Simulation summary

| Compound | System | Method | Remark | Site-projected s spin magnetisation (PAW sphere) [electrons] | on-site p spin magnetisation within the PAW radius [electrons] | d-orbital spin population in the atom's PAW sphere [electrons] |
|---|---|---|---|---|---|---|
| amorphous InGaZnO4 of low density (5.24 g/cm³) | Zn atom (neighbours O at 1.87, 1.91 and 1.99 Å; H at 1.74 Å; nearest metal Ga at 2.84 Å; 1.74 Å from the defect) at interstitial H (charge 0; as H on metal; nearest metals Zn at 1.7 Å, Zn at 1.8 Å, In at 3.0 Å, Zn at 3.1 Å and Ga at 3.5 Å) | LAK on r²SCAN geometries | a learned potential made the glass; the structure isn't a minimum in HSE06; this form is never the stable one in HSE06 | -0.003 | 0.031 | 0.060 |